DFT results

Within r²SCAN, monoclinic NbHfSi2CGe3 (Cm) is found to have a formation energy of 0.11 eV per atom.
Within optB86b-vdW, tetragonal ZnSr2Ba (I4/mmm) (remark: doubtful: it includes the strain energy of another functional's geometry) is found to have a formation energy of -0.11 eV per atom.
TaNi2Al (P4/mmm) was studied in GGA-PBEsol, where its formation energy equals -0.45 eV per atom.
Within r2SCAN+rVV10, cubic AlNiCoTi (F-43m) (remark: doubtful: it includes the strain energy of another functional's geometry) is found to have a formation energy of -0.64 eV per atom.
Within GGA-PBEsol, orthorhombic ZnHgCdS3 (Pmm2) is found to have a formation energy of -0.55 eV per atom.
Within SevenNet-0 (machine-learned potential), monoclinic Al3Cu3Se4S2 (Cm) is found to have a formation energy of -0.62 eV per atom.
Within SCAN, orthorhombic MoTi3 (Amm2) (remark: doubtful: it includes the strain energy of another functional's geometry) is found to have a formation energy of -0.02 eV per atom.
orthorhombic SnZnAsSb (I212121) was studied in HSE (remark: doubtful: it includes the strain energy of another functional's geometry), where its formation energy equals -0.17 eV per atom.
tetragonal Zn3SSe2 (I-4m2) was studied in PBEsol+D3(BJ), where its formation energy equals -0.69 eV per atom.
Within GGA-PBEsol, Al4PAs3 (Amm2) is found to have a formation energy of -0.47 eV per atom.
tetragonal Pt6NbTi (P4/mmm) was studied in WC, where its formation energy equals -0.70 eV per atom.
Within N12, K2AgAuTe2 (P-6m2) is found to have a formation energy of -0.56 eV per atom.
Within GGA-PBEsol, tetragonal Ga2CuPd4Sc (P4/mmm) is found to have a formation energy of -0.67 eV per atom.
tetragonal Al2Au3Ta (P4/mmm) was studied in r²SCAN, where its formation energy equals -0.22 eV per atom.
Within optPBE-vdW, trigonal Cd2CaO3 (P-3m1) is found to have a formation energy of -1.90 eV per atom.
Within GGA-PBEsol, tetragonal TiSrN2 (I-42d) is found to have a formation energy of -1.37 eV per atom.
Within GGA-PBEsol, In3Zn (Pm-3m) is found to have a formation energy of 0.09 eV per atom.
Zn2Cd2SSe2Te (Amm2) was studied in SCAN (remark: doubtful: it includes the strain energy of another functional's geometry), where its formation energy equals -0.65 eV per atom.
Within SevenNet-l3i5+D3(BJ) (machine-learned potential), monoclinic ordered HgBr1.5I0.5 (Cm) is found to have a formation energy of -0.63 eV per atom.
orthorhombic Cu2TlKBr4 (I222) was studied in MACE-MPA-0 (machine-learned potential), where its formation energy equals -0.91 eV per atom.
Within PBEsol+D3(BJ), cubic PbSn7 (P-43m) (remark: doubtful: it includes the strain energy of another functional's geometry) is found to have a formation energy of 0.07 eV per atom.
hexagonal TiHfCN (P-6m2) was studied in BLYP (remark: doubtful: it includes the strain energy of another functional's geometry), where its formation energy equals -1.12 eV per atom.
Within DFT-LDA, orthorhombic Sn4Fe2RuIrSr2 (C222) (remark: doubtful: it includes the strain energy of another functional's geometry) is found to have a formation energy of -0.19 eV per atom.
Within r2SCAN+D3(BJ), tetragonal Sr2H2BrI (P4mm) is found to have a formation energy of -1.63 eV per atom.
Within HSE06+D3(BJ), Zr2Br5Cl (Amm2) is found to have a formation energy of -1.80 eV per atom.
Within PET-OMat-S (machine-learned potential), tetragonal CrNb4 (I4/m) is found to have a formation energy of 0.08 eV per atom.
Within vdW-DF, monoclinic AlTaO4 (aluminum tantalate) (C2/m) (remark: doubtful: it includes the strain energy of another functional's geometry) is found to have a formation energy of -3.12 eV per atom.
Within r²SCAN, monoclinic Cd3BeTe3S (Cm) is found to have a formation energy of -0.60 eV per atom.
tetragonal Ga4Ta2Zr (I4/mmm) was studied in HSE (remark: doubtful: it includes the strain energy of another functional's geometry), where its formation energy equals -0.46 eV per atom.
Within SevenNet-l3i5 (machine-learned potential), rhombohedral ordered YTe0.5S0.5 (R-3m) is found to have a formation energy of -1.69 eV per atom.
tetragonal ordered In0.25Al0.75Sb (I-42m) was studied in GGA-PBEsol, where its formation energy equals -0.10 eV per atom.
Within PET-OMat-S (machine-learned potential), monoclinic GaAl3PBi3 (Cm) is found to have a formation energy of -0.01 eV per atom.